Simulation summary

1. Ni$_3$Si in Pm$\bar{3}$m, #221, L1₂ structure, shear on (111) along [11$\bar{2}$], all other stresses relaxed: r2SCAN meta-GGA (remark: past the first instability in r2SCAN) strain normal to the shear plane at 7% shear strain 0.3 %, strain normal to the shear plane at 10.5% shear strain 0.7 %, strain normal to the shear plane at 14% shear strain 1.1 %, strain normal to the shear plane at 14.9% shear strain 1.2 %, strain normal to the shear plane at 15.8% shear strain 1.3 %, strain normal to the shear plane at 17.5% shear strain 1.6 %
2. BP in F-43m, in shear on (111) along [1-10], other stresses relaxed: r2SCAN meta-GGA strain normal to the shear plane at 1.4% shear strain 0.0 %, strain normal to the shear plane at 3.5% shear strain 0.1 %, strain normal to the shear plane at 7% shear strain 0.2 %, strain normal to the shear plane at 10.5% shear strain 0.4 %, strain normal to the shear plane at 14% shear strain 0.7 %, strain normal to the shear plane at 17.5% shear strain 0.9 %
3. ZrC in Fm$\bar{3}$m, #225, fully relaxed (110)[1$\bar{1}$0] shear deformation: r2SCAN meta-GGA (remark: past the first instability in r2SCAN) strain normal to the shear plane at 35% shear strain 12.4 %
4. GaN in P6$_3$mc, #186, ordered substitutional alloy with Sc occupying 1/6 of the Ga sites, WZ structure, P31m Ga$_5$ScN$_6$ cell, charge state q = 0, (10$\bar{1}$0)[$\bar{1}$2$\bar{1}$0] shear loading, other σ$_{ij}$ = 0: r2SCAN meta-GGA strain normal to the shear plane at 21% shear strain 2.7 %, strain normal to the shear plane at 24.5% shear strain 3.3 %, strain normal to the shear plane at 26.3% shear strain 3.5 %, strain normal to the shear plane at 28% shear strain 3.8 %, strain normal to the shear plane at 29.8% shear strain 4.0 %, strain normal to the shear plane at 31.5% shear strain 4.1 %
5. CuZn in Pm$\bar{3}$m, #221, fully relaxed (112)[$\bar{1}$$\bar{1}$1] shear deformation: r2SCAN meta-GGA strain normal to the shear plane at 1.4% shear strain 0.4 %, strain normal to the shear plane at 3.5% shear strain 1.1 %, strain normal to the shear plane at 4.4% shear strain 1.3 %, strain normal to the shear plane at 5.2% shear strain 1.6 %, strain normal to the shear plane at 5.7% shear strain 1.7 %, strain normal to the shear plane at 6.1% shear strain 1.8 %
6. BeSe in F-43m, in shear on (111) along [11-2], other stresses relaxed: r2SCAN meta-GGA strain normal to the shear plane at 21% shear strain 0.4 %, strain normal to the shear plane at 24.5% shear strain 0.4 %, strain normal to the shear plane at 28% shear strain 0.4 %, strain normal to the shear plane at 31.5% shear strain 0.3 %, strain normal to the shear plane at 35% shear strain 0.2 %, strain normal to the shear plane at 38.5% shear strain 0.2 %
7. InP in F$\bar{4}$3m, #216, ordered substitutional alloy with Si occupying 1/8 of the In sites, In$_7$SiP$_8$ (F$\bar{4}$3m), uncharged cell, pure shear stress on (111) along [11$\bar{2}$], other stresses zero: r2SCAN meta-GGA strain normal to the shear plane at 38.5% shear strain -2.3 %, strain normal to the shear plane at 39.4% shear strain -2.4 %
8. AlAs in F$\bar{4}$3m, #216, (111)[11$\bar{2}$] shear at a constant hydrostatic pressure of 4 GPa, other stress components relaxed, stress and strain relative to the hydrostatic state: r2SCAN meta-GGA strain normal to the shear plane at 1.4% shear strain 0.0 %, strain normal to the shear plane at 3.5% shear strain 0.0 %, strain normal to the shear plane at 7% shear strain 0.0 %, strain normal to the shear plane at 10.5% shear strain 0.0 %, strain normal to the shear plane at 14% shear strain -0.1 %, strain normal to the shear plane at 17.5% shear strain -0.2 %
9. Al$_3$Sc in Pm$\bar{3}$m, #221, L1₂ structure, superimposed hydrostatic tension of 2 GPa, (111)[11$\bar{2}$] shear, other stresses relaxed, stress and strain relative to the dilated cell: r2SCAN meta-GGA strain normal to the shear plane at 17.5% shear strain 3.1 %, strain normal to the shear plane at 21% shear strain 3.9 %, strain normal to the shear plane at 22.8% shear strain 4.3 %, strain normal to the shear plane at 24.5% shear strain 4.6 %
10. GeTe in R3m, polar rhombohedral structure, in shear on (10-11) along [-12-10], other stresses relaxed: r2SCAN meta-GGA strain normal to the shear plane at 1.4% shear strain 0.0 %, strain normal to the shear plane at 2.4% shear strain 0.0 %, strain normal to the shear plane at 3% shear strain 0.1 %, strain normal to the shear plane at 3.5% shear strain 0.1 %, strain normal to the shear plane at 4.4% shear strain 0.1 %, strain normal to the shear plane at 5.2% shear strain 0.2 %
11. Rh$_2$Si in Pnma, #62, Co$_2$Si prototype, b < a < c setting, pure shear stress on (010) along [100], other strains free to relax: r2SCAN meta-GGA strain normal to the shear plane at 15.8% shear strain 4.7 %, strain normal to the shear plane at 17.5% shear strain 5.8 %
12. TiO$_2$ in P4$_2$/mnm, #136, rutile-type, [010] shear of (001) planes, otherwise stress-free: r2SCAN meta-GGA (remark: past the first instability in r2SCAN) strain normal to the shear plane at 24.5% shear strain -1.2 %, strain normal to the shear plane at 28% shear strain -1.9 %, strain normal to the shear plane at 31.5% shear strain -3.2 %, strain normal to the shear plane at 33.2% shear strain -4.1 %